Calculated properties

We ran r²SCAN with semicore states on an O atom (bonded to 1 In, 1 Ga and 1 Zn at 1.84 to 2.09 Å) (the lower in coupling of 2 such) in low-density a-InGaZnO₄ model with ρ = 4.75 g·cm⁻³ (pristine, quenched model 2) (remark: such values missed their lab check; a learned potential made the glass) and found that its quadrupole coupling C_Q of ¹⁷O is -3.42 MHz.